According to optB88-vdW, the (001) surface of Au3Ag2Zn2 in C2/m (12.6 Å film) (remark: doubtful: it includes the strain energy of another functional's geometry) has a surface formation energy of 1.59 J/m2.
In the lab, Fe (phase not stated) shows a mean surface energy of 2.1 J/m² (generally measured just below melting point). At the EAM (force field) level, a (001) slab of A15 elemental iron (t_film = 5.0 Å) shows a surface formation energy of 2.20 J/m2.
According to GGA-PBEsol, the (010) surface of CdZn3S2Se2 in Cm (7.9 Å film) has a surface formation energy of 0.41 J/m2.
At the MACE-MPA-0 (machine-learned potential) level, a (112̄0) slab of Al₄PtCo₂Ru in R3̄m (t_film = 4.1 Å) shows a surface formation energy of 1.84 J/m2.